Computed values

Crystal; Symmetry; Case; Theory; Remark; Result
PtCu₆Al; P-6m2; -; DFT-PBEsol; doubtful; density of states within about 0.2 eV of the Fermi level 0.341 states/eV per atom
PtNi₇B₄; Cmm2; -; PET-OMat-S (machine-learned potential); -; volume 9 Å³/atom
InPS2Se2; P1; -; DFT-HSE06; -; formation energy -0.4 eV/atom
ZrSi₅Ge₆; P3m1; -; DFT-r2SCAN; -; "density 4.090 g/cm³; mean distance to the nearest neighbour 2.423 Å; lattice constant a 3.943 Å; lattice constant c 20.13 Å; mean distance from the Zr site to its 4 nearest neighbours 2.635 Å"
Hf2ZrTiO8; C2/m; +1.5% biaxial strain in the (001) plane; DFT-HSE06; -; mean electron effective mass 1.07 m_e
MnBO₃; R-3c; -; PBEsol+DMFT; -; "largest lasting moment of a d shell in the paramagnet 3.907 μB; largest instantaneous moment of a d shell 3.980 μB"
SrMnSeO6; P312; -; DFT-PBEsol; -; "hole mass (harmonic mean over directions) 3.273 m_e; shear modulus (Hill average) 55.57 GPa; Young's modulus (Hill average) 143.7 GPa; elastic constant C11 250.6 GPa; elastic constant C12 108.9 GPa; elastic constant C13 61.41 GPa"
Ga₂AlAs₃; Cmc2₁; ε_[100] = -1%, uniaxial; DFT-r2SCAN; -; "energy relative to the unstrained cell 0.937 meV/atom; uniaxial stress, positive in tension -1.254 GPa"
SrCaAu₂Ga₂; P-3m1; ε_[0001] = -2%, uniaxial; DFT-r2SCAN; -; volume 23 Å³/atom
SrMg₂P₂O₈; P-3; -; DFT-PBEsol; -; "lowest optical phonon at the zone centre (negative if imaginary) 75.17 cm⁻¹; mean electronic relative permittivity 2.467; long-wavelength refractive index (mean over directions) 1.571; birefringence (extraordinary less ordinary index) 0.003"
CoAg; P4/nmm; constrained to the CoPt lattice; DFT (LDA); -; "density of states within about 0.2 eV of the Fermi level 0.738 states/eV per atom; mean Fermi velocity 3.515 10⁵ m/s; spin polarisation near the Fermi level -47.80 %; largest spin moment on one atom 1.519 μB; magnetocrystalline anisotropy (positive for an easy axis) -0.108 meV/atom; magnetocrystalline anisotropy per volume (positive for an easy axis) -1.371 MJ/m³"
Ta₂MnSe₄; C2/m; up-up-down magnetic order; v2-sregTM; -; net magnetic moment 0.2 μB/atom
AuGaSe2; Ibam; -; mTASK; doubtful; hole mass (harmonic mean over directions) 0.385 m_e
ZrTaSe2Te2; P-3m1; at 2 GPa; r2SCAN+rVV10+SOC; -; density of states within about 0.2 eV of the Fermi level 0.461 states/eV per atom
Ge₆Si₅C₃; Cm; at a pressure of 8 GPa; DFT-r2SCAN; -; "lattice constant a 25.19 Å; lattice constant b 3.504 Å; lattice constant c 5.054 Å; density 4.645 g/cm³; mean distance to the nearest neighbour 2.030 Å; shortest distance from Si to its first shell of neighbours 1.880 Å"
Gd₃Al₅O₁₂ garnet; -; constrained to the Gd₃Ga₅O₁₂ lattice; PET-OMat-S (machine-learned potential); -; bulk modulus 118 GPa
ZrPdAuTl; F-43m; -; OFR2; -; formation energy -0.4 eV/atom
Ba₃FeSn₂O₉; P-3m1; at a pressure of 5 GPa; sX-LDA; -; net magnetic moment 0.3 μB/atom
Li₂TlAsS₄; I-42m; -; DFT-PBEsol; -; "elastic constant C33 33.88 GPa; elastic constant C44 11.77 GPa; median energy of the optical transitions 4.872 eV; Poisson's ratio (Hill average) 0.301; longitudinal speed of sound in a polycrystal 3.523 km/s; transverse speed of sound in a polycrystal 1.880 km/s"
Ag₇Cu; R-3m; (0001) biaxial strain, ε = -1%; MEAM (force field); -; volume 16 Å³/atom
LaAg₃Al₂; P6/mmm; -; vdW-DF-cx; -; density of states within about 0.2 eV of the Fermi level 0.536 states/eV per atom
Cd₃SbBr₃; Pm-3m; (111) biaxial strain, ε = -3.6%; DFT-HSE06; -; calculated band gap 0.0 eV
MgCd₃S₂Se₂; R3m; -; OFR2; doubtful: the gap is so narrow that the bands may be inverted; mean electron effective mass 0.22 m_e
GaAl₂B₂P₄N; Imm2; -; PET-MAD-S 1.6 (machine-learned potential); -; volume 15 Å³/atom